Simulation summary

An O atom (bonded to 3 Al at 1.82 to 2.11 Å; 4.7 Å from the defect's centre; 6.7 Å into the amorphous Al2O3 from the interface) at an O vacancy (charge +2; 3.8 Å into the amorphous Al2O3 from the interface) in a stack of Al2O3-on-silicon system with (001) substrate orientation was studied in PBEsol ΔSCF on HSE06 geometries (remark: atoms' shifts narrowly missed their lab check; one small model of the interface; includes a wider rearrangement of the stack; an unsure alignment; a final state kept from drawing electrons into an empty level), where its XPS binding-energy shift of O 1s from the same atom's defect-free value equals 1.51 eV, its initial-state contribution to the O 1s core-level shift relative to the same atom without the defect equals 1.69 eV and its final-state component of the O 1s CLS vs. the same atom in the defect-free cell equals -0.18 eV. A Zn atom (with a share of the trapped electrons; neighbours O at 1.97, 2.01 and 2.16 Å; nearest metal In at 2.71 Å; 1.57 Å from the defect) at an O vacancy (charge 0; the missing O was bonded to 3 In and 1 Zn; nearest metals Zn at 1.6 Å, In at 2.1 Å, In at 2.3 Å, In at 2.8 Å and In at 2.9 Å) in amorphous mixed oxide of indium, gallium and zinc in the atomic proportions 5:1:6 was studied in HSE06 ΔSCF on r²SCAN geometries (remark: not checked against measurements; a learned potential made the glass), where its Zn 2p chemical shift in binding energy, referenced to the average of all Zn sites in the defect-free film equals 0.27 eV. The reaction Y* + 3 F* + 2 Hacac(g) → YF(acac)2(g) + 2 HF(g) at the added Y atom (originally bonded to 6 F) on YF3(010) with one added YF3 unit (1.66 nm² cell) was studied in HSE06-D3(BJ)//r²SCAN+rVV10 (remark: r2SCAN+rVV10 missed its lab check on which materials etch), where its overall reaction energy per removed atom equals 2.06 eV. Within r²SCAN ΔSCF on r²SCAN+rVV10 geometries, a surface Zn atom (bonded to 4 O; 1.2 Å below the adsorbate-free surface's top heavy atom; one of 2 alike) beside the adsorbed product of the step O-H* + In(acac)3 → O-In(acac)2* + Hacac on (0001)-oriented wurtzite-phase ZnO, surface-hydroxylated to 5.6 bridging OH groups/nm² (adsorbate coverage of 0.92 per nm²) (remark: its lab check passed, but had no case like this; the slab has an unscreened polarization field; the slab's own field lowers the top's lines by roughly 0.2 eV against the substrate's; its calibration, in a metal, may not carry over; the product may have lower forms) is found to have a Zn 2p3/2 core-level binding energy (CLBE, from the surface's pre-adsorption vacuum level, aligned to one measured peak) of 1024.37 eV. Within PBEsol on HSE06 geometries, the selenium–gold complex (Se_Si–Au_Si) in Si (charge +1, spin 1, about C3v symmetry, nucleus: Si with 4 Si at 2.34 to 2.36 Å, 3.86 Å from the atom with the most spin, mean of 6 alike) (remark: the ground state is unsure) is found to have a Voronoi atomic spin population ρ of 0.044 electrons. Within r²SCAN+rVV10, Ru(EtCp)2 adsorbed on aminated monoclinic HfO2(001), with 3.8 bridging NH2 and 3.8 bridging OH per nm² (coverage 0.95 per nm², intact) (remark: not checked against measurements; the surface is metastable, as it has a lower form) is found to have an adsorption energy E_ads (negative = exothermic) of -0.95 eV. Ga on Al's site next to N on O's site in α-Al2O3 (R-3c) (charge +2, spin 1/2, about C1 symmetry, nucleus: N with 1 O at 1.44 Å and 3 Al at 1.96 to 2.10 Å, part of the defect and with the most spin) was studied in r²SCAN on HSE06 geometries, where its ¹⁴N NQCC equals -7.58 MHz and its Voronoi atomic spin population ρ equals 0.706 electrons. HCOOH(ads) → HCO(ads) + OH(ads) on O-covered Ru(0001), initial O coverage 9.8 atoms nm⁻² (slab area 1.02 × 10⁻¹⁴ cm² per cell) was studied in optB88-vdW//rev-vdW-DF2 (remark: the same calculation in rev-vdW-DF2 missed its lab check on clean surfaces' barriers; the barrier may be too high, as the path starts above the reactants' lowest state; the layer rearranges into a higher form than its reference, and a lower one may exist), where its intrinsic activation energy of the surface step, from the adsorbed reactant equals 0.87 eV, its reverse activation energy relative to the separately adsorbed products equals 0.25 eV and its ΔETS relative to the clean surface (gas-phase reference for both) equals 0.51 eV.